AlOCl (space group Pmmn) | vdW-DF-cx | net magnetic moment: 0.00 μB/atom
Pd2HgSb2 (space group P21/m) | r²SCAN+rVV10 | net magnetic moment: 0.00 μB/atom
PbSeO3 (space group R3m) | PBE | net magnetic moment: 0.00 μB/atom
ThTaO4Cl (space group C2/m) | r2SCAN | net magnetic moment: 0.00 μB/atom
UTa4C5 (space group I4/m) | r2SCAN | net magnetic moment: 0.00 μB/atom
CaLaRe4Si4C2 (space group P4/mmm) | r2SCAN | net magnetic moment: 0.00 μB/atom
Rh3CuGa2 (space group P-3m1) | PBE | net magnetic moment: 0.00 μB/atom
Mn4NBr5 (space group P-3m1) | r²SCAN+U+rVV10 | net magnetic moment: 0.00 μB/atom